Simulation summary

At the mBEEF level, a neutral Sc vacancy (9-fold site) in Sc3IrGa3 in C2/m (42-atom cell, from the pure elements) (remark: doubtful: it includes the strain energy of another functional's geometry) shows a defect formation energy of 3.39 eV.

At the r2SCAN level, the V_{P}^{0} defect in BaPd4BiP2 in P4/mmm, tetragonal (32-atom cell, μi = μi(pure element)) (remark: doubtful) shows a defect formation energy of 1.92 eV.

According to r2SCAN, the V_{Ba}^{0} defect in Ba2AuIn4Ge3 in P-4m2, tetragonal (30-atom cell, μi = μi(pure element)) has a defect formation energy of 2.93 eV.

According to HSE06, the Zn_{Mg}^{0} defect (site 3 of 3) in ordered Mg0.375Cd0.25Zn0.375O in P3m1, trigonal (48-atom cell, μi = μi(pure element)) (remark: doubtful: it includes the strain energy of another functional's geometry) has a defect formation energy of 2.36 eV.

At the LDA level, the V_{Zn}^{0} defect (next to 4 Se) in ordered Cd0.5Zn0.5S0.25Se0.75 in Amm2, orthorhombic (32-atom cell, μi = μi(pure element)) (remark: doubtful: it includes the strain energy of another functional's geometry) shows a defect formation energy of 3.27 eV.

At the r2SCAN level, the V_{Ga}^{0} defect in Mg4Au3Ga in P4/mmm, tetragonal (32-atom cell, μi = μi(pure element)) (remark: doubtful) shows a defect formation energy of -0.08 eV.

According to HSE06, the V_{Pd}^{0} defect (site 3 of 4) in Ca2ZrPd9 in P4/mmm, tetragonal (24-atom cell, μi = μi(pure element)) (remark: doubtful: it includes the strain energy of another functional's geometry) has a defect formation energy of 1.28 eV.

At the PET-MAD-S 1.6 (machine-learned potential) level, the V_{Ru}^{0} defect (4-fold site) in Lu4Ru7Ge6 in Im-3m, cubic (34-atom cell, μi = μi(pure element)) shows a defect formation energy of 1.45 eV.